Simulation summary

formula	space group	measured	method	result
ordered K₀.₅Na₀.₅Br	R3̄m	-	r2SCAN+rVV10	density 3.06 g/cm³; energy above competing phases 13 meV/atom; cohesive energy 3.13 eV/atom
CuNbBr3Cl3	R3	-	r2SCAN+D4	density 3.77 g/cm³; energy above competing phases 22 meV/atom
zirconium monoarsenide	Fm3̄m	-	r2SCAN meta-GGA	density 6.78 g/cm³; energy above competing phases 65 meV/atom; cohesive energy 5.55 eV/atom; states at Fermi level 0.50 per eV per atom
Tl₄ZrS₄ (thallium zirconium sulfide)	P1̄	-	r2SCAN+rVV10	density 7.26 g/cm³; energy above competing phases -23 meV/atom; cohesive energy 4.03 eV/atom
Mo₂GaC MAX phase	-	density 8.79 g/cm³ (theoretical density from lattice parameters)	r2SCAN meta-GGA	density 8.58 g/cm³; energy above competing phases 46 meV/atom; cohesive energy 5.55 eV/atom; states at Fermi level 0.54 per eV per atom
ThCN	C2/m	-	r2SCAN+rVV10	density 8.51 g/cm³; energy above competing phases 48 meV/atom; cohesive energy 7.45 eV/atom
lithium cesium molybdate	Pc	-	r2SCAN+U	density 3.43 g/cm³
TaTcSb (tantalum technetium antimonide)	F4̄3m	-	r2SCAN meta-GGA	density 11.08 g/cm³; energy above competing phases 333 meV/atom; cohesive energy 5.64 eV/atom; states at Fermi level 1.33 per eV per atom